DFT results

Q: What does SevenNet-l3i5 (machine-learned potential) give for Cl substituting for Se in Pb8SSe3Te4 [R-3m] (1 in 6)?
A: The substitution energy E_sub is -0.57 eV.

Task: estimate the r²SCAN result for Ni substituting for Li in LiCaSb [Pnma] (1 in 8).
Answer: substitution energy E_sub 1.74 eV

Task: estimate the r²SCAN result for substitutional Hf on the Ta site in SrTa2O6 (strontium metatantalate) [P4/mmm] (1 in 8) (remark: doubtful).
Answer: substitution energy E_sub 0.98 eV

Task: estimate the r²SCAN result for substitutional Zn on the Ni site in bismuth nickel fluoride (BiNiF6) [R-3] (1 in 4) (remark: doubtful: the cells may differ in a second way, such as a distortion that only some of them made, so their differences needn't come from the stated change).
Answer: substitution energy E_sub -0.72 eV

Task: estimate the vdW-DF3-opt2 result for substitutional Ag on the Ta site in AlB2-type tantalum diboride [P6/mmm] (1 in 24) (remark: doubtful: it includes the strain energy of another functional's geometry).
Answer: substitution energy E_sub 4.01 eV

Task: estimate the r²SCAN result for In substituting for Ga in Co3GaAl3 [R-3m] (1 in 4) (remark: doubtful).
Answer: substitution energy E_sub 1.03 eV

Task: estimate the r2SCAN+D4 result for substitutional Hg on the Cd site in potassium barium cadmium telluride (K2BaCd2Te4) [P-1] (1 in 6).
Answer: substitution energy E_sub 0.69 eV

Q: What does r2SCAN+D3(BJ) give for substitutional Mg on the W site in W-Pt compound WPt2 [Immm] (1 in 9)?
A: The substitution energy E_sub is -0.65 eV.

Q: What does SevenNet-0 (machine-learned potential) give for substitutional W on the Sc site in Sc-Rh-Au compound ScRhAu2 [P4/mmm] (1 in 8)?
A: The substitution energy E_sub is 3.17 eV.

Task: estimate the r²SCAN result for substitutional Al on the Zn site (site 2 of 5) in Y-Au-Zn compound Y2AuZn7 [C222] (1 in 21).
Answer: substitution energy E_sub -0.30 eV

Task: estimate the r²SCAN result for substitutional Cu on the Co site in cobalt hafnium silicide (Co2HfSi2) [I4/mmm] (1 in 10).
Answer: substitution energy E_sub 1.06 eV

Task: estimate the r²SCAN result for substitutional In on the Cd site (site 2 of 6) in CdO (cadmium oxide) [P3m1] (1 in 24) (remark: doubtful).
Answer: substitution energy E_sub -1.32 eV

Q: What does HSE06 give for substitutional Mg on the Sn site in Ru-Sn compound RuSn2 [I4/mcm] (1 in 16)?
A: The substitution energy E_sub is 0.10 eV.

Task: estimate the HSE06 result for substitutional Pd on the Ge site in Zr3GeO8 [I-42m] (1 in 4).
Answer: substitution energy E_sub 6.57 eV

Task: estimate the PET-OMat-S (machine-learned potential) result for substitutional Si on the Ga site (site 2 of 2) in indium gallium telluride (InGa4Te7) [Pmn21] (1 in 8).
Answer: substitution energy E_sub 0.55 eV

Task: estimate the rev-vdW-DF2 result for substitutional Rh on the Hf site in HfSe3 (hafnium triselenide) [P21/m] (1 in 8) (remark: doubtful: it includes the strain energy of another functional's geometry).
Answer: substitution energy E_sub 4.59 eV

Q: What does HSE06 give for Ge substituting for Al in Sc3AlO [Pm-3m] (1 in 8)?
A: The substitution energy E_sub is -0.09 eV.

Task: estimate the PET-OMat-S (machine-learned potential) result for substitutional vanadium on the Pt site in 1T-platinum diselenide [P-3m1] (1 in 9) (remark: doubtful: it includes the strain energy of another functional's geometry).
Answer: substitution energy E_sub -0.02 eV

Task: estimate the WC result for a substitutional Pd dopant in body-centered cubic niobium (1 in 32) (remark: doubtful: it includes the strain energy of another functional's geometry).
Answer: substitution energy E_sub -0.74 eV

Task: estimate the PET-MAD-S 1.6 (machine-learned potential) result for substitutional Ag on the Au site in L12-ordered Au3Cu (1 in 24).
Answer: substitution energy E_sub 0.03 eV

Q: What does MS1 give for substitutional Bi on the Sb site in Mg2InSbN4 [Pmn21] (1 in 4) (remark: doubtful: it includes the strain energy of another functional's geometry)?
A: The substitution energy E_sub is 1.92 eV.

Q: What does HSE06 give for Mo substituting for Os in GdOs2Si2 [I4/mmm] (1 in 10)?
A: The substitution energy E_sub is 1.47 eV.

Q: What does r2SCAN+D3(BJ) give for substitutional Sb on the As site (site 1 of 4) in anorpiment (arsenic trisulfide) (1 in 16)?
A: The substitution energy E_sub is -0.28 eV.

Q: What does GGA-PBEsol give for substitutional Sb on the Sn site in GeSi3C3Sn [Pm] (1 in 4)?
A: The substitution energy E_sub is 1.11 eV.